vdW-DF3-opt1 run on Rh3Cu (space group P-6m2, #187), neutral rhodium vacancy (next to 3 Cu and 9 Rh), 36-atom supercell (remark: doubtful: the average over energy may be far from the value at the Fermi level itself, and can even change the other way) finished: DOS within ~0.4 eV of E_F = 1.466 states/eV per atom
HSE03 run on Lu3ScNb4Si4 (space group I4mm) finished: DOS within ~0.4 eV of E_F = 0.658 states/eV per atom
DFT-PBEsol run on Ru2RhCo2Al5 (space group Pm, #6) finished: DOS within ~0.4 eV of E_F = 0.516 states/eV per atom, energy of mixing ΔE_mix (reference states: Ru3Co2Al5 and Rh3Co2Al5, both in space group P2/m) = -17.41 meV atom⁻¹
DFT (r2SCAN) run on Cu3SbSe4 (space group Pmn21, #31) finished: DOS within ~0.4 eV of E_F = 0.328 states/eV per atom
DFT-PBEsol run on Pt2Pd3 (space group I4/mmm, #139), lithium-on-palladium substitution (next to 8 Pd and 4 Pt), on 1 of 15 sublattice sites finished: DOS within ~0.4 eV of E_F = 1.476 states/eV per atom
DFT (LDA) run on ordered Ta0.375Nb0.625N (space group P-6m2, #187), carbon-on-nitrogen substitution (site 1 of 4), doped with 4.17% carbon finished: DOS within ~0.4 eV of E_F = 0.230 states/eV per atom
DFT-PBEsol run on Au3Ag7Sn (space group P3m1, #156), neutral gold-on-silver antisite (next to 7 Ag, 2 Au and 2 Sn), 33-atom supercell finished: DOS within ~0.4 eV of E_F = 0.288 states/eV per atom
DFT-PBEsol run on Pt2In3 (space group P-3m1, #164), silver-on-platinum substitution, doped with 5.56% silver finished: DOS within ~0.4 eV of E_F = 0.244 states/eV per atom
hybrid DFT (HSE06) run on L12 TiPt3 (space group Pm-3m, #221), silver-on-titanium substitution, on 1 of 8 sublattice sites (remark: doubtful) finished: DOS within ~0.4 eV of E_F = 0.320 states/eV per atom
DFT-PBEsol run on MgRhCu2 (space group P4/mmm), neutral H interstitial, 32-atom cell finished: DOS within ~0.4 eV of E_F = 0.470 states/eV per atom
DFT (r2SCAN) run on Ti3MoN4 (space group C2/m) finished: DOS within ~0.4 eV of E_F = 0.478 states/eV per atom
hybrid DFT (HSE06) run on Pt3Sn2 (space group Cmcm, #63), neutral platinum vacancy (9-fold site), 30-atom supercell finished: DOS within ~0.4 eV of E_F = 0.309 states/eV per atom
mBEEF run on LaIr2O6 (space group P-31m, #162), neutral iridium vacancy, 27-atom supercell finished: DOS within ~0.4 eV of E_F = 0.552 states/eV per atom, spin polarization near the Fermi level = 10.05 %, net spin magnetic moment per cell = 5.723 Bohr magnetons, maximum local spin moment = 1.081 Bohr magnetons
hybrid DFT (HSE06) run on Ca3Ga4Al2 (space group C2/m) finished: DOS within ~0.4 eV of E_F = 0.313 states/eV per atom
optB86b-vdW run on TaNbMoP3 (space group P3m1, #156), tellurium-on-phosphorus substitution (next to 3 Nb and 3 Ta), on 1 of 12 sublattice sites finished: DOS within ~0.4 eV of E_F = 0.393 states/eV per atom
r2SCAN+SOC run on Co2HfSi2 (space group I4/mmm, #139), indium-on-hafnium substitution, on 1 of 5 sublattice sites finished: DOS within ~0.4 eV of E_F = 0.494 states/eV per atom
SOGGA run on AuIn2 (space group Fm-3m) (remark: doubtful) finished: DOS within ~0.4 eV of E_F = 0.306 states/eV per atom
DFT-PBEsol run on Ca2Zn4AlGe3 (space group P-4m2, #115), silver-on-zinc substitution (site 3 of 3), on 1 of 16 sublattice sites finished: DOS within ~0.4 eV of E_F = 0.199 states/eV per atom
DFT-PBEsol run on BaEu2Cu6Al3 (space group C2/m, #12) finished: DOS within ~0.4 eV of E_F = 1.462 states/eV per atom, spin polarization near the Fermi level = 65.76 %, max. Γ phonon freq. (computed cell) = 334.0 cm-1, maximum local spin moment = 6.753 Bohr magnetons, energy of mixing ΔE_mix (reference states: BaCu2Al and EuCu2Al, both in space group R-3m) = 20.22 meV atom⁻¹
hybrid DFT (HSE06) run on SrCu2Al3 (space group Cmcm, #63), gallium-on-aluminum substitution (7-fold site), on 1 of 12 sublattice sites finished: DOS within ~0.4 eV of E_F = 0.182 states/eV per atom
hybrid DFT (HSE06) run on Fe2CrCSn (space group P4/mmm, #123), neutral chromium-on-tin antisite, 30-atom supercell finished: DOS within ~0.4 eV of E_F = 0.341 states/eV per atom, spin polarization near the Fermi level = -12.75 %, net spin magnetic moment per cell = 51.36 Bohr magnetons, maximum local spin moment = 2.997 Bohr magnetons
BEEF-vdW run on Gd4PdGa12 (space group Im-3m, #229), tin-on-gallium substitution (9-fold site), on 1 of 24 sublattice sites finished: DOS within ~0.4 eV of E_F = 0.449 states/eV per atom, maximum local spin moment = 6.743 Bohr magnetons
DFT-PBEsol run on Sc7Si2Te2 (space group Imm2, #44) finished: DOS within ~0.4 eV of E_F = 1.017 states/eV per atom
DFT-PBEsol run on L21 NbRu2Al, platinum-on-aluminum substitution, on 1 of 8 sublattice sites finished: DOS within ~0.4 eV of E_F = 0.382 states/eV per atom